Calculated properties

crystal  case  method  remark  energy change on desorption of the etch product [eV]
amorphous HfF4  reaction Hf(Me2amd)3* + F* → Hf vacancy + HfF(Me2amd)3(g) (Me2amd = N,N'-dimethylacetamidinate) at a top Hf atom (originally bonded to 6 F), lateral cell area of 1.39 nm²  RPBE//r2SCAN+rVV10  not checked against measurements; a state may be metastable; one site of one small amorphous model  -0.19
LaCl3(10-10)  reaction La(HCOO)3* → La vacancy + La(HCOO)3(g) at a top La atom (originally bonded to 8 Cl), 1.96 nm² cell  ωB97M-V//r2SCAN+rVV10  not checked against measurements  5.48
fivefold-coordinated site on the α-AlF3 (01-12) surface  reaction Al(OH)3* → Al vacancy + Al(OH)3(g) at a top Al atom (originally bonded to 5 F), lateral cell area of 1.92 nm²  rev-vdW-DF2//r2SCAN+rVV10  not checked against measurements  5.50
GaF3(01-12) surface at its five-coordinated site  reaction Ga(NH2)* + 2 F* → Ga vacancy + GaF2(NH2)(g) at a top Ga atom (originally bonded to 5 F), lateral cell area of 2.01 nm²  RPBE//r2SCAN+rVV10  not checked against measurements  2.83
HfO2(-111) (monoclinic, fluorinated surface, 18.3 F/nm²)  reaction Hf(CF3COO)2* + 2 F* → Hf vacancy + HfF2(CF3COO)2(g) at a top Hf atom (originally bonded to 6 F; already out on the surface, 6.3 Å from its lattice site), rebuilt surface geometry, in-plane cell area 1.31 nm²  r2SCAN+rVV10  not checked against measurements; the surface has many rebuilt forms, and lower ones may exist; the surface is metastable, as it has a lower form  3.78
CoCl2(10-14)  reaction Co(dmae)2* → Co vacancy + Co(dmae)2(g) (dmae = 2-dimethylaminoethoxide) at a top Co atom (originally bonded to 5 Cl), 1.49 nm² cell  HSE06-D3(BJ)//r2SCAN+rVV10  not checked against measurements  3.84